At the DFT (r2SCAN) level, LaMg4Ga2 (Cmmm) shows an occupation n_4p per Ga atom of 3.0 and a centre of gravity of the occupied Ga 4p states with respect to the Fermi energy of -2.05 eV.